r2SCAN + one-dimensional multiphonon theory with HSE06 coupling predicts that Cu on Ge's site in rutile GeO2 in P42/mnm (net spin 2 μB at charge -1 and 1 μB at charge -2) (remark: other routes probably dominate; such values missed their lab check badly, and real capture can be far faster) has a direct multiphonon capture cross-section at 300 K (hole capture at charge -2) of 9.3e-24 cm².
HISS predicts that Si on N's site next to interstitial H in β-Si3N4 in P63/m (on the N site with 3 Si neighbours at a mean 1.73 Å, net spin 0 μB at charge +2 and 1 μB at charge +1, in a metastable form at charge +1) (remark: one charge is never the lowest (negative U); the pair isn't bound at some charges; such barriers missed their lab check, and real ones can be far lower) has a Marcus capture barrier (electron capture at charge +2) of 0.53 eV, a classical capture barrier from the configuration-coordinate curves (hole capture at charge +1) of 1.08 eV and a Marcus capture barrier (hole capture at charge +1) of 0.83 eV.
PBEsol ΔSCF on r2SCAN+rVV10 geometries gives an F atom (bonded to C; one of 2 alike) of intact adsorbed CF3 on bare C54-phase TiSi₂(001) (adsorbed at an areal density of 0.64/nm²) (remark: not checked against measurements; the thin slab distorts; the surface is metastable, as it has a lower form) a core-level F 1s binding-energy shift (relative to F bonded to H in gaseous HF, after adding the adsorbate-free surface's work function) of -2.49 eV.
LDA on r2SCAN+rVV10 geometries predicts that a free-standing (011) film of 8 cation layers cut from non-polar orthorhombic (Pbcn) HfO2 (indexed on a 4.9 × 5.7 × 5.2 Å cell, with 3 H2O taken up on each face per 38 Å² cell) (remark: the same calculation in r2SCAN+rVV10 missed its lab check) has a surface energy (mean of both faces, relative to the crystal and free H2O at 0 K) of -0.49 J/m2 and an energy change from the bare film (per H2O taken up, negative if favorable) of -1.872 eV.